Calculated properties

1. gaseous TiCl3(OEt), name: trichloro(ethoxo)titanium: G0W0@ωB97X-D3(BJ)//ωB97X-D3(BJ) (remark: not checked against measurements) EB of occupied level 13 (numbered from the HOMO, degenerate levels grouped) 21.3 eV, EB of occupied level 14 (numbered from the HOMO, degenerate levels grouped) 24.4 eV, EB of occupied level 15 (numbered from the HOMO, degenerate levels grouped) 24.8 eV, EB of occupied level 16 (numbered from the HOMO, degenerate levels grouped) 31.3 eV
2. amorphous InGaZnO4 of low density (5.53 g/cm³), O atom (bonded to 2 In and 2 Zn; 3.53 Å from the defect) at an O vacancy with one H 2.7 Å away (charge -1; as H on metal; the missing O was bonded to 1 Ga and 2 Zn; the metals nearest to the vacant site are Ga at 1.4 Å, Zn at 1.8 Å, Ga at 2.9 Å, Zn at 3.4 Å and Ga at 3.7 Å): r²SCAN (remark: such values missed their lab check; a learned potential made the glass; metals trap two of the electrons, and in HSE06 such forms are almost never as stable as charge +1) ¹⁷O C_Q -3.35 MHz, η (EFG) 0.65
3. adsorbate-free CoO(100), reaction CoCl2(py)* + 2 H* (on O) → Co vacancy holding 2 H + CoCl2(py)(g) (py = pyridine) at a top Co atom (originally bonded to 5 O), 1.42 nm² cell: RPBE//r2SCAN+rVV10 (remark: not checked against measurements; a structure isn't fully relaxed) ΔE_des of the etch product 0.72 eV
4. bare 4H-SiC(11-20), C atom (in C2H5S; bonded to 3 H and C) of reacted EtSH (split into C2H5S (on Si) and H (on C)), coverage 0.93 per nm²: HSE06 ΔSCF on r2SCAN+rVV10 geometries (remark: not checked against measurements; other products may be lower) shift in carbon 1s binding energy from that of C bonded to 3 H and C in ethyl mercaptan vapor -1.08 eV
5. monoclinic ZrO2 (P21/c), Cl on O's site next to Nb on Zr's site, charge +1, spin 1/2, on the O site with 3 Zr at a mean 2.09 Å, about C1 symmetry, nucleus: Zr with 7 O at 2.05 to 2.26 Å, 3.48 Å from the atom with the most spin: PBEsol on HSE06 geometries (remark: hardly checked against measurements for such a metal; the isotropic part lacks core polarization) Zr-91 spin-dipolar hyperfine constant A_dip (A∥ = A_iso + 2A_dip) -0.48 MHz
6. amorphous In-Zn-O with In:Zn = 2:1, Zn atom (bonded to 4 O; 3.80 Å from the defect) at an O vacancy holding one H (charge -1; as H on metal; the missing O was bonded to 4 In; nearest metals In at 2.0 Å, In at 2.2 Å, In at 2.3 Å, In at 2.6 Å and Zn at 3.5 Å): r²SCAN (remark: such values missed their lab check; a learned potential made the glass; it may ionize in a larger cell; metals trap two of the electrons, and in HSE06 such forms are almost never as stable as charge +1) ⁶⁷Zn quadrupolar coupling constant C_Q 19.2 MHz, η (EFG) 0.18
7. rutile TiO2 with 1 Zn for Ti and 2 F for O in 16 formula units, lowest arrangement found, stress-free, space group C2/m, the ideal rutile cell's axes a ≤ b, single domain at 0 K and fixed strain: LDA (remark: the same calculation in r2SCAN+rVV10 missed its lab check; functionals disagree on whether it's polar; undoped rutile TiO2 comes out much too soft) smallest eigenvalue of the static dielectric tensor 135, second-largest principal static dielectric constant 163, max. principal static k-value 342
8. hydroxylated rutile SnO2(110), with 4.7 terminal OH and 4.7 bridging OH per nm², reaction O-Sn(NMe2)3* + OH → O-Sn(NMe2)2(OH)* + NMe2 (ligand's substitution by a radical; following O-H* + Sn(NMe2)4 → O-Sn(NMe2)3* + HNMe2; the grafted Sn is bonded to one O and one OH of the surface), 1.29 nm² cell: HSE06-D3(BJ)//r2SCAN+rVV10 (remark: not checked against measurements; sensitive to the slab's thickness; the starting surface has a lower form) energy of the separated products relative to the separated reactants -1.56 eV
9. amorphous In-Ga-Zn oxide (In:Ga:Zn = 1:1:2), O atom (bonded to 2 In and 2 Zn at 1.98 to 2.18 Å), defect-free, quenched sample 8: HSE06 on r2SCAN geometries (remark: such values missed their lab check; a learned potential made the glass) ¹⁷O C_Q -2.52 MHz
10. bare WC(0001), ending in W, ordered monolayer of the carboxylic acid C5H10O2 (R-COOH → RCOO* + ½ H2, R = butyl), 3.9 molecules per nm², 2 per cell: rev-vdW-DF2 (remark: a carboxylate has bent over, and binds through its carbon too) number of gauche defects in the tails 0 per cell, avg. no. of bonds to substrate 3.5 per molecule, mean bonding distance between oxygen in the molecule and tungsten in the surface 2.05 Å, mean bonding distance between carbon in the molecule and tungsten in the surface 2.48 Å
11. Mo (Im-3m), Mn-N pair (Mn on Mo's site and interstitial N), 108-site supercell, 1.85 Å apart, sharing 4 host neighbours, N beside 5 Mo: r²SCAN (remark: not checked against measurements; the functionals find different magnetic states; this functional magnetizes the host in some of these cells, perhaps spuriously; the interaction reaches far, so further shells and periodic images may matter) binding energy (positive for attraction) 0.776 eV
12. TiSi (Pnma), Au migration by the vacancy mechanism, on Si's site, paired with a vacancy of Si, axes b < c < a: r²SCAN (remark: this method missed its lab check) extrinsic diffusion activation energy (fixed vacancy concentration) 3.03 eV
13. Ni(111) (clean surface), O atom (in ClMoO2; bonded to Mo, and to Ni of the surface; one of 2 alike) of the adsorbed product of the step MoO2Cl2 → MoO2Cl* + Cl*, coverage 1.20 per nm²: RPBE ΔSCF on r2SCAN+rVV10 geometries (remark: its lab check passed, but had no case like this; the product may have lower forms) O 1s binding energy (referenced to the Fermi level, calibrated to one measured line) 530.05 eV
14. amorphous In-Ga-Zn oxide (In:Ga:Zn = 1:3:6), Ga atom (bonded to 4 O at 1.83 to 1.87 Å), defect-free, quenched sample 5: HSE06 on r2SCAN geometries (remark: such values missed their lab check; a learned potential made the glass) ⁷¹Ga quadrupolar coupling constant C_Q -13.4 MHz
15. nitrogen on oxygen's site with extra hydrogen near the interface of amorphous SiO2 on amorphous InGaZnO4, model 2, 1.5 Å into the amorphous InGaZnO4 from interface 1: r²SCAN (remark: one site in one model; the defect moves or rebonds away from this site; an unsure charge correction; not checked against measurements) H binding energy relative to interstitial H 5.0 Å into a-InGaZnO4, positive if bound, EF at midgap of a-InGaZnO4 0.20 eV
16. diamond cubic Si (Fd-3m), Au on Si's site next to Sn on Si's site, net spin 1 μB at charge 0 and 0 μB at charge -1: DD-r2SCAN + one-dimensional multiphonon theory with HSE06 coupling (remark: from an extrapolated curve; other routes probably dominate; such values missed their lab check badly, and real capture can be far faster) direct multiphonon hole capture cross-section at 300 K, charge state -1 1.1e-23 cm²